DFT results

Within PBE0-D3(BJ)/SMD//B3LYP-D4, H3PO4-assisted aqueous hydrolysis of the Si-O bond of SiF3-OGe(OH)3 (a cluster model of SiGe's oxide) (extra explicit waters: 3, etchant: 1 M, mechanism: associative) (remark: this method missed its lab check) is found to have a Gibbs free energy of the fifth intermediate (adduct) relative to the separated reactants at 25 °C of 24.5 kJ/mol.